PBEsol on HSE06 geometries gives the Sc_Hf–N_O center in monoclinic hafnium dioxide (space group No. 14) (charge +1, spin 1/2, on the O site with 3 Hf at a mean 2.08 Å, about C1 symmetry, nucleus: Hf with 6 O at 2.05 to 2.24 Å and 1 N at 2.22 Å, 2.22 Å from the atom with the most spin) (remark: the isotropic part lacks core polarization) a Hf-177 isotropic HFCC of -15.8 MHz and a ¹⁷⁷Hf anisotropic hyperfine parameter b (A∥ = a + 2b) of -0.75 MHz.
DD-PBE0 on HSE06 geometries predicts that the Ti_Hf defect in zircon-type hafnium orthosilicate (charge -2, spin 1, about Cs symmetry, nucleus: Hf with 8 O at 2.06 to 2.36 Å, 3.51 Å from the atom with the most spin) (remark: hardly checked against measurements for such a metal; the isotropic part lacks core polarization) has a Hf-177 isotropic HFCC of 4.67 MHz and a ¹⁷⁷Hf anisotropic hyperfine parameter b (A∥ = a + 2b) of -0.12 MHz.
HSE06 hybrid DFT gives the W_Hf defect in hafnium zirconate (space group No. 7) (polar orthorhombic phase, Hf and Zr in alternate (001) planes, charge 0, spin 1, about C1 symmetry, nucleus: Hf with 7 O at 2.03 to 2.26 Å, 3.5 Å from the atom with the most spin) (remark: hardly checked against measurements for such a metal; the isotropic part lacks core polarization) a Hf-177 isotropic HFCC of 6.83 MHz and a ¹⁷⁷Hf anisotropic hyperfine parameter b (A∥ = a + 2b) of 0.32 MHz.
HSE06 hybrid DFT predicts that the H_i–Hf_Al center in alpha-aluminium oxide (charge +1, spin 1/2, about C1 symmetry, nucleus: Hf with 1 H at 1.92 Å and 6 O at 1.99 to 2.11 Å, part of the defect, 1.92 Å from the atom with the most spin) (remark: this charge is never the stable one; the isotropic part lacks core polarization) has a Hf-177 isotropic HFCC of 52.9 MHz and a ¹⁷⁷Hf anisotropic hyperfine parameter b (A∥ = a + 2b) of 15.6 MHz.
r²SCAN on HSE06 geometries predicts that the Hf_Y–Hf_Y center in C-type yttrium(III) oxide (charge -1, spin 1/2, on the Y site with 6 O at a mean 2.28 Å and the Y site with 6 O at a mean 2.28 Å, about C1 symmetry, nucleus: Hf with 6 O at 2.01 to 2.20 Å, part of the defect, 3.45 Å from the atom with the most spin) (remark: hardly checked against measurements for such a metal; the isotropic part lacks core polarization) has a Hf-177 isotropic HFCC of 2.97 MHz and a ¹⁷⁷Hf anisotropic hyperfine parameter b (A∥ = a + 2b) of 0.14 MHz.
HSE06 hybrid DFT gives Hf on C's site in C (space group Fd-3m) (charge -1, spin 1/2, about D2d symmetry, nucleus: Hf with 12 C at 1.92 to 2.60 Å, part of the defect and with the most spin) (remark: hardly checked against measurements for such a metal; the orbital term is left out, and may be large; the isotropic part lacks core polarization) a Hf-177 isotropic HFCC of -16.5 MHz and a ¹⁷⁷Hf anisotropic hyperfine parameter b (A∥ = a + 2b) of -9.10 MHz.